compound & system & theory & remark & result \\
\hline
monoclinic HfO2(010) between TiN(001) electrodes with 3.7 more O per nm² & model's 20 O atoms bonded to two Hf and one Ti in the monoclinic HfO2(010) in a stack & PBEsol on r²SCAN geometries & atoms' shifts narrowly missed their lab check; one small model of the interface; the shift's zero is unsure by a few tenths of an eV & mean O 1s binding energy shift in the initial-state approximation with respect to the average line position in monoclinic HfO₂(010) at 3 to 5.5 Å from the metal 0.01 eV; lowest value of the initial-state contribution to the O 1s binding energy shift, measured from the mean line in monoclinic HfO₂(010) at a distance of 3 to 5.5 Å from the metal -0.15 eV; O 1s initial-state CLS, maximum (ref. mean line in m-HfO₂(010), 3–5.5 Å from metal) 0.17 eV \\
amorphous phase of In-Ga-Zn-O with 2:3:1 cation stoichiometry & 102 O atoms, defect-free, melt-quenched sample 2 & r2SCAN meta-GGA & not checked against measurements; a learned potential made the glass & mean O 1s core-level binding-energy shift in the initial-state approximation for the 9 sites coordinated by 2 Ga and 1 Zn, referenced to the mean of all O sites -0.16 eV; site-averaged O 1s binding energy shift ΔE_B neglecting final-state effects for the 9 atoms with a first coordination shell of 3 Ga, relative to the overall O average -0.12 eV; mean O 1s core-level binding-energy shift in the initial-state approximation for the 9 sites coordinated by 2 In and 1 Ga, referenced to the mean of all O sites -0.21 eV; mean O 1s core-level binding-energy shift in the initial-state approximation for the 5 sites coordinated by 2 In and 2 Ga, referenced to the mean of all O sites 0.21 eV; mean initial-state O 1s BE shift from the all-site mean for the 9 sites with 2 In, 1 Ga and 1 Zn nearest neighbours 0.19 eV; site-averaged O 1s binding energy shift ΔE_B neglecting final-state effects for the 3 atoms with a first coordination shell of 3 In, relative to the overall O average -0.06 eV \\
amorphous phase of In-Ga-Zn-O with 1:2:1 cation stoichiometry & 13 non-hydroxyl O atoms (those within 4 Å of the defect) at interstitial H (charge +1; as a hydroxyl; nearest metals In at 2.7 Å, Ga at 2.9 Å, In at 2.9 Å, Ga at 3.2 Å and Ga at 3.3 Å) & r2SCAN meta-GGA & not checked against measurements; a learned potential made the glass; includes a lasting rearrangement of the glass; without the cell's charged background, about 0.2 eV higher per unit of positive charge & mean initial-state chemical shift in O 1s binding energy with respect to the same sites in the defect-free host -0.02 eV \\
a-InGaZnO₄ (low density, 5.24 g/cc) & 21 non-hydroxyl O atoms (those within 4 Å of the defect) at an O vacancy holding two H (charge +2; as one H on metal and a hydroxyl; the missing O was bonded to 2 In and 2 Zn; nearest metals Zn at 1.9 Å, Zn at 2.0 Å, In at 2.3 Å, In at 2.7 Å and Ga at 3.5 Å) & r2SCAN meta-GGA & not checked against measurements; a learned potential made the glass; without the cell's charged background, about 0.2 eV higher per unit of positive charge & mean initial-state chemical shift in O 1s binding energy with respect to the same sites in the defect-free host 0.07 eV \\
HfO2/SiO2 on Si(001) (model 2) & model's 25 O atoms bonded to two Si in the amorphous SiO2 on the channel's lower face in a stack & PBEsol on HSE06 geometries & atoms' shifts narrowly missed their lab check; one small model of the interface; includes this model's interface dipole & mean O 1s binding energy shift in the initial-state approximation with respect to the average line position within the amorphous SiO₂ on top of the channel -0.43 eV; minimum initial-state O 1s BE shift vs. the mean BE inside a-SiO₂ on the channel's top face -0.83 eV; max ΔBE_initial(O 1s) vs. the interior average of a-SiO₂ on the upper channel surface 0.05 eV \\
a-In-Zn-O (cation ratio In:Zn = 1:5) & 11 O atoms (those within 4 Å of the defect) at an O vacancy (charge 0; the missing O was bonded to 1 In and 4 Zn; nearest metals Zn at 1.7 Å, Zn at 1.7 Å, In at 2.3 Å, Zn at 2.3 Å and Zn at 2.4 Å) & r2SCAN meta-GGA & not checked against measurements; a learned potential made the glass; it may ionize in a larger cell & mean initial-state chemical shift in O 1s binding energy with respect to the same sites in the defect-free host -0.02 eV \\
W(110)/m-HfO₂(010)/W(110) (+5.6 O/nm²) & model's 48 O atoms bonded to three Hf in the monoclinic HfO2(010) in a stack & PBEsol on r²SCAN geometries & atoms' shifts narrowly missed their lab check; one small model of the interface; the shift's zero is unsure by a few tenths of an eV & mean O 1s binding energy shift in the initial-state approximation with respect to the average line position in monoclinic HfO₂(010) at 3 to 5.5 Å from the metal -0.23 eV; lowest value of the initial-state contribution to the O 1s binding energy shift, measured from the mean line in monoclinic HfO₂(010) at a distance of 3 to 5.5 Å from the metal -0.59 eV; O 1s initial-state CLS, maximum (ref. mean line in m-HfO₂(010), 3–5.5 Å from metal) 0.07 eV \\
a-Al₂O₃ on a-InGa₃Zn₂O₈ & model's 5 O atoms bonded to two Zn, one Ga and one In in the amorphous InGa3Zn2O8 in a stack & PBEsol on HSE06 geometries & atoms' shifts narrowly missed their lab check; one small model of the interface & mean initial-state O 1s core-level shift (CLS), referenced to the average BE inside the a-InGa₃Zn₂O₈ 0.16 eV; minimum initial-state O 1s core-level shift relative to the mean line inside the amorphous InGa₃Zn₂O₈ -0.12 eV; max initial-state ΔE_B(O 1s) relative to the average E_B inside the amorphous InGa₃Zn₂O₈ 0.69 eV \\
m-HfO₂(001) between two TaN(001) contacts & model's 53 O atoms bonded to three Hf in the monoclinic HfO2(001) in a stack & PBEsol on r²SCAN geometries & atoms' shifts narrowly missed their lab check; one small model of the interface; the stack has a lower, rebuilt form; the shift's zero is unsure by a few tenths of an eV & mean O 1s binding energy shift in the initial-state approximation with respect to the average line position in monoclinic HfO₂(001) at 3 to 5.5 Å from the metal -0.15 eV; lowest value of the initial-state contribution to the O 1s binding energy shift, measured from the mean line in monoclinic HfO₂(001) at a distance of 3 to 5.5 Å from the metal -0.48 eV; O 1s initial-state CLS, maximum (ref. mean line in m-HfO₂(001), 3–5.5 Å from metal) 0.29 eV \\
amorphous In-Ga-Zn oxide (In:Ga:Zn = 1:1:4) & 19 non-hydroxyl O atoms (those within 4 Å of the defect) at an O vacancy holding two H (charge +2; as one H on metal and a hydroxyl; the missing O was bonded to 1 In and 3 Zn; nearest metals Zn at 1.9 Å, Zn at 2.0 Å, Zn at 2.4 Å, In at 2.6 Å and Ga at 3.1 Å) & r2SCAN meta-GGA & not checked against measurements; a learned potential made the glass; without the cell's charged background, about 0.2 eV higher per unit of positive charge & mean initial-state chemical shift in O 1s binding energy with respect to the same sites in the defect-free host 0.17 eV \\
a-HfO₂ on a-InGaZnO₄ & model's 2 O atoms bonded to two Ga and one Zn in the amorphous InGaZnO4 in a stack & PBEsol on HSE06 geometries & atoms' shifts narrowly missed their lab check; one small model of the interface & mean initial-state O 1s core-level shift (CLS), referenced to the average BE inside the a-InGaZnO₄ 0.33 eV; minimum initial-state O 1s core-level shift relative to the mean line inside the amorphous InGaZnO₄ 0.21 eV; max initial-state ΔE_B(O 1s) relative to the average E_B inside the amorphous InGaZnO₄ 0.45 eV \\
amorphous In-Ga-Zn oxide (In:Ga:Zn = 2:1:2) & 12 non-hydroxyl O atoms (those within 4 Å of the defect) at interstitial H (charge -1; as a hydroxyl; nearest metals Ga at 2.3 Å, In at 2.4 Å, In at 2.6 Å, Zn at 2.7 Å and In at 2.9 Å) & r2SCAN meta-GGA & not checked against measurements; a learned potential made the glass; metals trap two of the electrons, and in HSE06 such forms are almost never as stable as charge +1; without the cell's charged background, about 0.2 eV higher per unit of positive charge & mean initial-state chemical shift in O 1s binding energy with respect to the same sites in the defect-free host -0.17 eV \\
a-In-Ga-O (cation ratio In:Ga = 1:5) & 14 O atoms (those within 4 Å of the defect) at an O vacancy (charge 0; the missing O was bonded to 2 In and 2 Ga; nearest metals In at 2.0 Å, In at 2.0 Å, Ga at 2.1 Å, Ga at 2.5 Å and Ga at 3.1 Å) & r2SCAN meta-GGA & not checked against measurements; a learned potential made the glass & mean initial-state chemical shift in O 1s binding energy with respect to the same sites in the defect-free host -0.02 eV \\
amorphous phase of In-Ga-Zn-O with 1:3:6 cation stoichiometry & 12 non-hydroxyl O atoms (those within 4 Å of the defect) at interstitial H (charge -1; as a hydroxyl; nearest metals Zn at 2.4 Å, Zn at 2.5 Å, Zn at 2.6 Å, Ga at 2.6 Å and Zn at 3.0 Å) & r2SCAN meta-GGA & not checked against measurements; a learned potential made the glass; metals trap two of the electrons, and in HSE06 such forms are almost never as stable as charge +1; includes a lasting rearrangement of the glass; without the cell's charged background, about 0.2 eV higher per unit of positive charge & mean initial-state chemical shift in O 1s binding energy with respect to the same sites in the defect-free host -0.07 eV \\
amorphous In-Ga oxide (In:Ga = 3:1) & 13 O atoms (those within 4 Å of the defect) at an O vacancy (charge +2; the missing O was bonded to 4 In and 1 Ga; nearest metals Ga at 2.2 Å, In at 2.2 Å, In at 2.4 Å, In at 2.5 Å and In at 2.6 Å) & r2SCAN meta-GGA & not checked against measurements; a learned potential made the glass; includes a lasting rearrangement of the glass; without the cell's charged background, about 0.2 eV higher per unit of positive charge & mean initial-state chemical shift in O 1s binding energy with respect to the same sites in the defect-free host 0.28 eV \\
amorphous phase of In-Ga-Zn-O with 1:4:1 cation stoichiometry & 13 non-hydroxyl O atoms (those within 4 Å of the defect) at interstitial H (charge +1; as a hydroxyl; nearest metals In at 2.5 Å, In at 2.7 Å, Ga at 3.0 Å, In at 3.2 Å and In at 3.3 Å) & r2SCAN meta-GGA & not checked against measurements; a learned potential made the glass; without the cell's charged background, about 0.2 eV higher per unit of positive charge & mean initial-state chemical shift in O 1s binding energy with respect to the same sites in the defect-free host 0.15 eV \\
TiN(001)/a-Al₂O₃/TiN(001) stack with 5.2 extra O atoms per nm² & model's 75 O atoms bonded to three Al in the amorphous Al2O3 in a stack & PBEsol on r²SCAN geometries & atoms' shifts narrowly missed their lab check; one small model of the interface; the stack has a lower, rebuilt form; the shift's zero is unsure by a few tenths of an eV & average O 1s binding energy shift without final-state screening, with zero at the mean line in amorphous Al₂O₃ at a distance of 3 to 5.5 Å from the metal -0.03 eV; lowest O 1s binding energy shift without final-state screening, with zero at the mean line in amorphous Al₂O₃ at a distance of 3 to 5.5 Å from the metal -1.21 eV; upper end of the range of initial-state O 1s XPS shifts relative to the mean line 3 to 5.5 Å away from the metal in amorphous Al₂O₃ 0.98 eV \\
TiN(111)/Hf₀.₅Zr₀.₅O₂/TiN(111) heterostructure with an orthorhombic Hf₀.₅Zr₀.₅O₂ layer & model's 9 O atoms bonded to three Ti and two Zr in the orthorhombic Hf0.5Zr0.5O2 in a stack & PBEsol on r²SCAN geometries & atoms' shifts narrowly missed their lab check; one small model of the interface; the stack's own moments are left out; the shift's zero is unsure by a few tenths of an eV & mean initial-state O 1s binding-energy shift (relative to the mean line 3 to 5.5 Å from the metal in the orthorhombic Hf0.5Zr0.5O2) 0.44 eV; lowest initial-state O 1s binding-energy shift (relative to the mean line 3 to 5.5 Å from the metal in the orthorhombic Hf0.5Zr0.5O2) 0.30 eV; highest initial-state O 1s binding-energy shift (relative to the mean line 3 to 5.5 Å from the metal in the orthorhombic Hf0.5Zr0.5O2) 0.62 eV \\
amorphous phase of In-Ga-Zn-O with 3:1:2 cation stoichiometry & 12 non-hydroxyl O atoms (those within 4 Å of the defect) at interstitial H (charge -1; as a hydroxyl; nearest metals Zn at 2.3 Å, Ga at 2.4 Å, Zn at 2.7 Å, In at 2.8 Å and Ga at 2.8 Å) & r2SCAN meta-GGA & not checked against measurements; a learned potential made the glass; it may ionize in a larger cell; metals trap two of the electrons, and in HSE06 such forms are almost never as stable as charge +1; includes a lasting rearrangement of the glass; without the cell's charged background, about 0.2 eV higher per unit of positive charge & mean initial-state chemical shift in O 1s binding energy with respect to the same sites in the defect-free host 0.07 eV \\
amorphous phase of In-Ga-Zn-O with 4:1:1 cation stoichiometry & 11 O atoms (those within 4 Å of the defect) at an O vacancy (charge +2; the missing O was bonded to 3 In and 1 Zn; nearest metals In at 2.4 Å, In at 2.6 Å, Zn at 2.6 Å, In at 2.7 Å and In at 3.3 Å) & r2SCAN meta-GGA & not checked against measurements; a learned potential made the glass; without the cell's charged background, about 0.2 eV higher per unit of positive charge & mean initial-state chemical shift in O 1s binding energy with respect to the same sites in the defect-free host 0.14 eV \\
amorphous In-Ga-Zn oxide (In:Ga:Zn = 5:1:6) & 10 non-hydroxyl O atoms (those within 4 Å of the defect) at interstitial H (charge -1; as a hydroxyl; nearest metals Zn at 2.3 Å, Zn at 2.4 Å, Zn at 2.8 Å, Zn at 2.8 Å and In at 2.8 Å) & r2SCAN meta-GGA & not checked against measurements; a learned potential made the glass; it may ionize in a larger cell; metals trap two of the electrons, and in HSE06 such forms are almost never as stable as charge +1; includes a lasting rearrangement of the glass; without the cell's charged background, about 0.2 eV higher per unit of positive charge & mean initial-state chemical shift in O 1s binding energy with respect to the same sites in the defect-free host 0.02 eV \\
a-Al₂O₃ on a-InGaZnO₄ & model's 4 O atoms bonded to two Ga and one Al in the amorphous InGaZnO4 in a stack & PBEsol on HSE06 geometries & atoms' shifts narrowly missed their lab check; one small model of the interface & mean initial-state O 1s core-level shift (CLS), referenced to the average BE inside the a-InGaZnO₄ -0.51 eV; minimum initial-state O 1s core-level shift relative to the mean line inside the amorphous InGaZnO₄ -0.91 eV; max initial-state ΔE_B(O 1s) relative to the average E_B inside the amorphous InGaZnO₄ -0.11 eV \\
amorphous phase of In-Ga-Zn-O with 1:1:2 cation stoichiometry & 23 O atoms (those within 4 Å of the defect) at an O vacancy holding one H (charge -1; as H on metal; the missing O was bonded to 2 In and 2 Zn; nearest metals In at 1.7 Å, Zn at 1.9 Å, Zn at 2.0 Å, Zn at 2.6 Å and Zn at 3.3 Å) & r2SCAN meta-GGA & not checked against measurements; a learned potential made the glass; it may ionize in a larger cell; metals trap two of the electrons, and in HSE06 such forms are almost never as stable as charge +1; includes a lasting rearrangement of the glass; without the cell's charged background, about 0.2 eV higher per unit of positive charge & mean initial-state chemical shift in O 1s binding energy with respect to the same sites in the defect-free host -0.02 eV \\
amorphous In-Ga oxide (In:Ga = 1:2) & 22 non-hydroxyl O atoms (those within 4 Å of the defect) at an O vacancy holding two H (charge +2; as one H on metal and a hydroxyl; the missing O was bonded to 4 Ga; nearest metals Ga at 1.8 Å, Ga at 2.0 Å, Ga at 2.2 Å, Ga at 2.2 Å and Ga at 3.3 Å) & r2SCAN meta-GGA & not checked against measurements; a learned potential made the glass; without the cell's charged background, about 0.2 eV higher per unit of positive charge & mean initial-state chemical shift in O 1s binding energy with respect to the same sites in the defect-free host 0.25 eV \\
amorphous HfO2 on monolayer WS2 & model's 5 O atoms bonded to two Hf and one H in the amorphous HfO2 in a stack & PBEsol on HSE06+D3(BJ) geometries & atoms' shifts narrowly missed their lab check; one small model of the interface & mean initial-state O 1s core-level shift (CLS), referenced to the average BE inside the a-HfO₂ 0.61 eV; minimum initial-state O 1s core-level shift relative to the mean line inside the amorphous HfO₂ 0.40 eV; max initial-state ΔE_B(O 1s) relative to the average E_B inside the amorphous HfO₂ 0.79 eV \\
Si(001)/SiO₂/ZrO₂ stack & model's 3 O atoms bonded to two Zr and one Si in the amorphous SiO2 on the channel's lower face in a stack & PBEsol on HSE06 geometries & atoms' shifts narrowly missed their lab check; one small model of the interface; includes this model's interface dipole & mean O 1s binding energy shift in the initial-state approximation with respect to the average line position within the amorphous SiO₂ on top of the channel 0.17 eV; minimum initial-state O 1s BE shift vs. the mean BE inside a-SiO₂ on the channel's top face 0.02 eV; max ΔBE_initial(O 1s) vs. the interior average of a-SiO₂ on the upper channel surface 0.32 eV \\
amorphous In-Zn oxide (In:Zn = 5:1) & 8 O atoms (those within 4 Å of the defect) at interstitial H (charge -1; as H on metal; nearest metals In at 1.9 Å, In at 1.9 Å, In at 2.1 Å, In at 3.0 Å and In at 3.2 Å) & r2SCAN meta-GGA & not checked against measurements; a learned potential made the glass; usually not the lowest form at this charge; without the cell's charged background, about 0.2 eV higher per unit of positive charge & mean initial-state chemical shift in O 1s binding energy with respect to the same sites in the defect-free host -0.13 eV \\
amorphous Al2O3 on ZnO(11-20) & model's 55 O atoms bonded to three Al in the amorphous Al2O3 in a stack & PBEsol on HSE06 geometries & atoms' shifts narrowly missed their lab check; one small model of the interface; includes this model's interface dipole & average O 1s binding-energy shift in the initial-state approximation, referenced to the mean of the oxygen atoms inside the ZnO -0.77 eV; minimum initial-state O 1s core-level shift relative to the mean line inside the ZnO -1.46 eV; maximum initial-state chemical shift of the O 1s binding energy from its average inside the ZnO 0.15 eV \\
Ga₂O₃ in the amorphous phase & 11 O atoms (those within 4 Å of the defect) at interstitial H (charge -1; as H on metal; nearest metals Ga at 1.5 Å, Ga at 2.7 Å, Ga at 2.9 Å, Ga at 3.1 Å and Ga at 3.4 Å) & r2SCAN meta-GGA & not checked against measurements; a learned potential made the glass; usually not the lowest form at this charge; without the cell's charged background, about 0.2 eV higher per unit of positive charge & mean initial-state chemical shift in O 1s binding energy with respect to the same sites in the defect-free host -0.13 eV \\
amorphous In-Ga-Zn oxide (In:Ga:Zn = 5:1:3) & 12 O atoms (those within 4 Å of the defect) at interstitial H (charge -1; as H on metal; nearest metals In at 1.8 Å, In at 2.3 Å, In at 2.4 Å, Zn at 2.7 Å and In at 3.4 Å) & r2SCAN meta-GGA & not checked against measurements; a learned potential made the glass; usually not the lowest form at this charge; includes a lasting rearrangement of the glass; without the cell's charged background, about 0.2 eV higher per unit of positive charge & mean initial-state chemical shift in O 1s binding energy with respect to the same sites in the defect-free host -0.10 eV \\
a-In-Zn-O (cation ratio In:Zn = 1:1) & 10 non-hydroxyl O atoms (those within 4 Å of the defect) at interstitial H (charge -1; as a hydroxyl; nearest metals Zn at 2.4 Å, Zn at 2.5 Å, In at 2.5 Å, In at 2.6 Å and In at 2.7 Å) & r2SCAN meta-GGA & not checked against measurements; a learned potential made the glass; it may ionize in a larger cell; metals trap two of the electrons, and in HSE06 such forms are almost never as stable as charge +1; includes a lasting rearrangement of the glass; without the cell's charged background, about 0.2 eV higher per unit of positive charge & mean initial-state chemical shift in O 1s binding energy with respect to the same sites in the defect-free host -0.20 eV \\
a-HfO₂ on a-InGaZn₄O₇ & model's 2 O atoms bonded to two Ga and one Zn in the amorphous InGaZn4O7 in a stack & PBEsol on HSE06 geometries & atoms' shifts narrowly missed their lab check; one small model of the interface & mean initial-state O 1s core-level shift (CLS), referenced to the average BE inside the a-InGaZn₄O₇ 0.02 eV; minimum initial-state O 1s core-level shift relative to the mean line inside the amorphous InGaZn₄O₇ 0.00 eV; max initial-state ΔE_B(O 1s) relative to the average E_B inside the amorphous InGaZn₄O₇ 0.04 eV \\